{"compound": "Cu5F8In", "space_group": "I-4", "method": "vdW-DF2", "remark": "doubtful: it relaxed to a cell whose proportions differ from the given one's by over 8%", "density of states within about 0.4 eV of the Fermi level [states/eV per atom]": 0.915}
{"compound": "Zr6C3N2", "space_group": "C2/m", "method": "r2SCAN+SOC", "density of states within about 0.4 eV of the Fermi level [states/eV per atom]": 0.295}
{"compound": "VSe", "space_group": "Pnma", "method": "LDA", "density of states within about 0.4 eV of the Fermi level [states/eV per atom]": 0.900}
{"compound": "OS2W", "space_group": "P6/mmm", "method": "LDA", "density of states within about 0.4 eV of the Fermi level [states/eV per atom]": 0.385, "shear modulus (Hill average) [GPa]": 66.38, "Young's modulus (Hill average) [GPa]": 166.1, "elastic constant C11 [GPa]": 204.4, "elastic constant C12 [GPa]": 51.78, "elastic constant C13 [GPa]": 21.04}